Within AM05, orthorhombic La2YTi (Pmmm, orthorhombic) is found to have a heat of formation of 0.21 eV/atom.

Within PET-MAD-S 1.6 (machine-learned potential), orthorhombic Hg3S2Se (Imm2, orthorhombic) is found to have a heat of formation of -0.23 eV/atom.

Within LDA, cubic ZrCoZnIn (F-43m, cubic) (remark: doubtful: it includes the strain energy of another functional's geometry) is found to have a heat of formation of -0.28 eV/atom.

orthorhombic TaV3CN (Imm2, orthorhombic) was studied in OFR2 (remark: doubtful: it includes the strain energy of another functional's geometry), where its heat of formation equals -0.70 eV/atom.

trigonal Cu3Ir4Pb2 (P-3m1, trigonal) was studied in MACE-MPA-0 (machine-learned potential), where its heat of formation equals 0.40 eV/atom.

Within HSE, tetragonal NaAuC2 (P4/mmm, tetragonal) is found to have a heat of formation of 0.22 eV/atom.

tetragonal AuCu5In2 (I4/mmm, tetragonal) was studied in MACE-MPA-0 (machine-learned potential), where its heat of formation equals 0.00 eV/atom.

Within AM05, TiNbAs (P4/nmm) (remark: doubtful: it includes the strain energy of another functional's geometry) is found to have a heat of formation of -0.69 eV/atom.

Within GGA-PBEsol, orthorhombic Sb2Se5 (Fdd2, orthorhombic) is found to have a heat of formation of -0.03 eV/atom.

Within HSE, tetragonal AlTe (I4/mcm, tetragonal) is found to have a heat of formation of -0.24 eV/atom.

Within rVV10, HfSn4Se10 (P-3m1) is found to have a heat of formation of -0.49 eV/atom.

monoclinic PbZnSeTe (Cc, monoclinic) was studied in GGA-PBEsol, where its heat of formation equals -0.38 eV/atom.